DFT results

low-density non-crystalline InGaZnO4 (mass density 5.53 g/cm³), H atom (neighbours Ga at 1.66 Å (which has 3 O), Zn at 1.75 Å (3 O); nearest O at 2.65 and 2.68 Å) at an O vacancy holding one H (charge 0; as H on metal; the missing O was bonded to 1 In, 1 Ga and 2 Zn; nearest metals Ga at 1.9 Å, Zn at 2.0 Å, In at 2.2 Å, Zn at 2.7 Å and Ga at 3.5 Å) / HSE06 on r²SCAN geometries (remark: a learned potential made the glass; it may ionize in a larger cell; this form is never the stable one in HSE06) / s contribution to the local spin moment in the PAW sphere: 0.007 electrons